Simulation summary

[r2SCAN] In-Ga-Zn oxide (amorphous, 5:1:3 metal atomic ratio), O atom (bonded to 4 In; 3.89 Å from the defect) at an O vacancy (charge 0; the missing O was bonded to 3 In and 1 Ga; nearest metals In at 2.0 Å, In at 2.1 Å, In at 2.3 Å, Ga at 2.6 Å and In at 3.5 Å) (remark: not checked against measurements; a learned potential made the glass; it may ionize in a larger cell; with the core hole its sign may differ): initial-state O 1s core-level binding energy shift relative to the O average in the defect-free film = -0.08 eV, initial-state contribution to the O 1s binding energy shift, referenced to the same atom with no defect present = -0.18 eV
[r2SCAN] In-Ga-Zn oxide (amorphous, 2:1:1 metal atomic ratio), O atom (bonded to 1 In, 1 Ga and 1 Zn; 3.45 Å from the defect) at interstitial H (charge -1; as H on metal; nearest metals Ga at 1.9 Å, In at 2.0 Å, Zn at 2.5 Å, In at 3.0 Å and In at 3.1 Å) (remark: not checked against measurements; a learned potential made the glass; usually not the lowest form at this charge; without the cell's charged background, about 0.2 eV higher per unit of positive charge; with the core hole its sign may differ): initial-state O 1s core-level binding energy shift relative to the O average in the defect-free film = -0.37 eV, initial-state contribution to the O 1s binding energy shift, referenced to the same atom with no defect present = -0.15 eV
[r2SCAN] InGaZnO4 (amorphous), O atom (neighbours Zn at 1.95 Å (which has 5 O), Zn at 2.00 Å (4 O), In at 2.05 Å (6 O); 3.69 Å from the defect) at an O vacancy holding one H (charge -1; as H on metal; the missing O was bonded to 1 In and 2 Zn; nearest metals Zn at 1.9 Å, In at 2.2 Å, Zn at 2.4 Å, Ga at 3.0 Å and Zn at 3.5 Å) (remark: not checked against measurements; a learned potential made the glass; metals trap two of the electrons, and in HSE06 such forms are almost never as stable as charge +1; without the cell's charged background, about 0.2 eV higher per unit of positive charge; with the core hole its sign may differ): initial-state O 1s core-level binding energy shift relative to the O average in the defect-free film = -0.90 eV, initial-state contribution to the O 1s binding energy shift, referenced to the same atom with no defect present = -0.93 eV
[r2SCAN] In-Ga-Zn oxide (amorphous, 1:1:2 metal atomic ratio), O atom (bonded to 2 In and 1 Zn; 3.20 Å from the defect) at an O vacancy (charge 0; the missing O was bonded to 2 In and 2 Zn; nearest metals Zn at 1.7 Å, In at 1.7 Å, In at 2.3 Å, Zn at 3.0 Å and Ga at 3.5 Å) (remark: not checked against measurements; a learned potential made the glass; the structure isn't a minimum in HSE06; with the core hole its sign may differ): initial-state O 1s core-level binding energy shift relative to the O average in the defect-free film = -0.75 eV, initial-state contribution to the O 1s binding energy shift, referenced to the same atom with no defect present = -0.14 eV
[r2SCAN] amorphous indium-gallium oxide (1:1 In:Ga), O atom (neighbours Ga at 1.87 Å (which has 4 O), Ga at 1.94 Å (5 O), In at 2.23 Å (7 O), In at 2.29 Å (6 O)), defect-free, quenched sample 4 (remark: not checked against measurements; a learned potential made the glass): initial-state O 1s core-level binding energy shift relative to the O average in the defect-free film = 0.99 eV
[r2SCAN] In-Ga-Zn oxide (amorphous, 4:2:3 metal atomic ratio), O atom (bonded to 3 In and 1 Zn; 3.72 Å from the defect) at an O vacancy (charge +2; the missing O was bonded to 2 In, 1 Ga and 1 Zn; nearest metals In at 2.0 Å, Zn at 2.3 Å, Ga at 2.3 Å, In at 2.7 Å and In at 3.4 Å) (remark: not checked against measurements; a learned potential made the glass; the structure isn't a minimum in HSE06; without the cell's charged background, about 0.2 eV higher per unit of positive charge; with the core hole its sign may differ): initial-state O 1s core-level binding energy shift relative to the O average in the defect-free film = 0.44 eV, initial-state contribution to the O 1s binding energy shift, referenced to the same atom with no defect present = 0.02 eV
[r2SCAN] amorphous indium-zinc oxide (1:1 In:Zn), O atom (bonded to 3 In and 1 Zn; 3.02 Å from the defect) at interstitial H (charge -1; as a hydroxyl; nearest metals In at 2.6 Å, In at 2.7 Å, In at 2.7 Å, Zn at 2.9 Å and Zn at 3.1 Å) (remark: not checked against measurements; a learned potential made the glass; metals trap two of the electrons, and in HSE06 such forms are almost never as stable as charge +1; includes a lasting rearrangement of the glass; without the cell's charged background, about 0.2 eV higher per unit of positive charge; with the core hole its sign may differ): initial-state O 1s core-level binding energy shift relative to the O average in the defect-free film = 0.58 eV, initial-state contribution to the O 1s binding energy shift, referenced to the same atom with no defect present = -0.01 eV
[r2SCAN] amorphous In-Ga-Zn oxide (In:Ga:Zn = 4:1:1), O atom (bonded to 4 In; 3.90 Å from the defect) at interstitial H (charge -1; as a hydroxyl; nearest metals In at 2.5 Å, Zn at 2.6 Å, In at 2.7 Å, In at 2.7 Å and In at 3.0 Å) (remark: not checked against measurements; a learned potential made the glass; it may ionize in a larger cell; metals trap two of the electrons, and in HSE06 such forms are almost never as stable as charge +1; without the cell's charged background, about 0.2 eV higher per unit of positive charge; with the core hole its sign may differ): initial-state O 1s core-level binding energy shift relative to the O average in the defect-free film = -0.03 eV, initial-state contribution to the O 1s binding energy shift, referenced to the same atom with no defect present = -0.12 eV